DFT results

| crystal | space group | functional | E_form [eV per atom] |
|---|---|---|---|
| Cs2AgTaS4 | C2, #5 | r²SCAN+rVV10 | -1.25 |
| Ni4PdPt | C2/m | PBEsol | -0.01 |
| Fe2AlO4 | Imma, #74 | r²SCAN+U | -2.20 |
| YRe4B4 | P42/nmc, #137 | r2SCAN | -0.22 |
| V(HF2)F2 | C2/c, #15 | r2SCAN | -2.69 |
| ZrPdP | Pnma, #62 | r2SCAN | -1.16 |
| Sr3PF3 | Pm-3m, #221 | r²SCAN+rVV10 | -2.83 |
| Li4GeSe4 | I-42m, #121 | HSEsol | -1.02 |
| CaC2O4F2 | Fdd2 | PBE | -2.09 |
| Be4ReN5 | I-4 | r2SCAN | -0.79 |
| Co2Ni3Zn5 | Cmmm, #65 | r2SCAN | -0.14 |
| K5Na3Pt4As8 | Amm2, #38 | r²SCAN+rVV10 | -0.56 |